- C<sub>2</sub>H<sub>4</sub> adsorbate on Rh(111): r²SCAN+rVV10//rev-vdW-DF2 (remark: the same calculation in rev-vdW-DF2 missed its lab check; the slab's lower magnetic state isn't used) adsorption energy (negative if bound) -1.49 eV, formation energy (against CH4(g) and H2(g)) 1.12 eV
- additional scandium atom in the amorphous SiO<sub>2</sub> matrix, charge 0, mean over cells' lowest sites: HSE06 on r²SCAN geometries (remark: not checked against measurements; a learned potential made the glass) solution energy (against a free Sc atom) -3.03 eV
- gas-phase reaction ZnI2 + H2O → ZnI(OH) + HI: transition-state theory on CCSD(T)//ωB97M-V (remark: not checked against measurements; the saddle lies below the separated products; the barrier from the reactants' complex may be much higher) log10 of the rate per molecule in s⁻¹ under 100 Pa of the co-reactant (200 °C) -5.4, log10 of the rate per molecule in s⁻¹ under 100 Pa of the co-reactant (300 °C) -3.7, log10 of the rate per molecule in s⁻¹ under 100 Pa of the co-reactant (400 °C) -2.5
- wurtzite AlN alloyed with La at 16.7% of the cation sites, (0001) film at -1% biaxial strain, one quasi-random Al40La8N48 cell: DFT (LDA) (remark: the same calculation in r2SCAN+rVV10 missed its lab check) optical permittivity perpendicular to c 5.57, optical permittivity along c 5.72